First-principles data

Q: What does r2SCAN give for ZrNiO3 (R-3) (remark: without LO-TO splitting)?
A: The highest phonon wavenumber at q = 0 (without LO–TO splitting) is 661 cm-1.

Q: What does PBEsol give for Rb2AcBiS4 (P2/m) (at 6 GPa) (remark: without LO-TO splitting)?
A: The highest phonon wavenumber at q = 0 (without LO–TO splitting) is 280 cm-1.

Q: What does SevenNet-l3i5 (machine-learned potential) give for Ta2CoNi3 (R-3m) (remark: without LO-TO splitting)?
A: The highest phonon wavenumber at q = 0 (without LO–TO splitting) is 392 cm-1.

Task: estimate the MACE-MPA-0 (machine-learned potential) result for Zn2TiSb (I-4m2) (remark: without LO-TO splitting).
Answer: highest phonon wavenumber at q = 0 (without LO–TO splitting) 210 cm-1

Task: estimate the PET-MAD-S 1.6 (machine-learned potential) result for Cd3BeSe4 (I-42m) (same cell size and shape as BeZn3Se4) (remark: without LO-TO splitting).
Answer: highest phonon wavenumber at q = 0 (without LO–TO splitting) 607 cm-1

Q: What does PET-MAD-S 1.6 (machine-learned potential) give for Au3Ba2Si (Pmm2) (remark: without LO-TO splitting)?
A: The highest phonon wavenumber at q = 0 (without LO–TO splitting) is 313 cm-1.

Q: What does HSE06 give for AlCrBi2O6 (R3) (same cell size and shape as Bi2CrGaO6) (remark: without LO-TO splitting)?
A: The highest phonon wavenumber at q = 0 (without LO–TO splitting) is 705 cm-1.

Q: What does PBEsol give for PtZrSi2 (R-3m) (remark: without LO-TO splitting)?
A: The highest phonon wavenumber at q = 0 (without LO–TO splitting) is 345 cm-1.

Q: What does HISS give for Al2Pt2LaSc (P-3m1) (at 4 GPa) (remark: without LO-TO splitting)?
A: The highest phonon wavenumber at q = 0 (without LO–TO splitting) is 345 cm-1.

Task: estimate the r²SCAN+rVV10 result for Ti2SSe3 (P-1) (remark: without LO-TO splitting).
Answer: highest phonon wavenumber at q = 0 (without LO–TO splitting) 354 cm-1

Q: What does PET-MAD-S 1.6 (machine-learned potential) give for ZnSb2 (Pna21) (remark: without LO-TO splitting)?
A: The highest phonon wavenumber at q = 0 (without LO–TO splitting) is 204 cm-1.

Task: estimate the PET-OMAD-S+D3(BJ) (machine-learned potential) result for RbCs3Br4 (Cmmm) (remark: without LO-TO splitting).
Answer: highest phonon wavenumber at q = 0 (without LO–TO splitting) 94 cm-1

Q: What does LDA give for CuSrAs (P6_3/mmc) (remark: without LO-TO splitting)?
A: The highest phonon wavenumber at q = 0 (without LO–TO splitting) is 219 cm-1.

Q: What does PET-MAD-S 1.6 (machine-learned potential) give for Sn7Se5Te2 (R-3m) (remark: without LO-TO splitting)?
A: The highest phonon wavenumber at q = 0 (without LO–TO splitting) is 154 cm-1.

Task: estimate the rVV10 result for Mo2W2S7Se (P3m1) (biaxial ε_∥ = +1.5%, (0001) plane) (remark: without LO-TO splitting).
Answer: highest phonon wavenumber at q = 0 (without LO–TO splitting) 434 cm-1

Q: What does r2SCAN give for Al4AsSb3 (Amm2) (at 1 GPa) (remark: without LO-TO splitting)?
A: The highest phonon wavenumber at q = 0 (without LO–TO splitting) is 361 cm-1.